Calculated properties

intermetallic Ru4Ir4Ni (001) (I4/mmm), 3.8 Å thick film by r²SCAN => computed band gap 0.00 eV
CrCl2I (Cmcm) by HSE (remark: not the ground state) => computed band gap 1.82 eV
RbCdIrCl6 (rubidium cadmium iridium chloride) (P312) by HSE => computed band gap 3.84 eV
BaCaCoWO6 (F-43m) by HSE03 => computed band gap 0.00 eV
intermetallic NbCoAl (Pnma) by HSE => computed band gap 0.00 eV
LaTl5Te4 (lanthanum thallium telluride) (C2/m), (010) surface, 9.2 Å thick film by HSE => computed band gap 1.66 eV
LaIr2GeP (P4/nmm) by HISS+SOC => computed band gap 0.00 eV
intermetallic MgInBi (110) (F-43m), 12.4 Å thick film by GGA-PBEsol => computed band gap 0.00 eV
intermetallic La3In2, (010) film, film thickness ~7 Å by HSE => computed band gap 0.00 eV
intermetallic FeCo3Ni2 (110) (C2/m), 9.6 Å thick film by HSE => computed band gap 0.00 eV
intermetallic Ba2AgCu (010) (P21/m), 6.9 Å thick film by r2SCAN+rVV10 => computed band gap 0.00 eV
Nb2RuAl3, (10-10) film, about 13 Å thick (on the ordered crystal's own axes) by r²SCAN => computed band gap 0.00 eV
Na4CdAs2 (R-3m) by HISS => computed band gap 1.29 eV
TaPt2 (I4/mmm), (110) surface, 7.2 Å film by AM05 => computed band gap 0.00 eV
U2SbN2 (I4/mmm) by HSEsol => computed band gap 0.00 eV
intermetallic Co4Pd3Pt3Ni2 (P1) by HSE => computed band gap 0.00 eV
Ag3SF2 (010) (Immm), 7.3 Å thick film by r²SCAN => computed band gap 0.00 eV
intermetallic Nb10Mo (C2/m) by SG4 => computed band gap 0.00 eV
AlB3P2As2 (11-20) (P3m1), 5.1 Å thick film by HSE => computed band gap 0.55 eV
Fe2GeO5 (Cmcm), (010) surface, 9.8 Å film by r²SCAN => computed band gap 0.00 eV
Sn2Te5 (tin telluride) (C2/m) by HSE => computed band gap 0.77 eV
IrPtSi (iridium platinum silicide) (F-43m), (110) surface, 6.0 Å thick film by HISS+SOC => computed band gap 0.00 eV
intermetallic LuCuIn (P-62m) by AM05 => computed band gap 0.00 eV
Co2TlSe2 (cobalt thallium selenide) (I4/mmm), (101) surface, 10.9 Å thick film by HSE => computed band gap 0.00 eV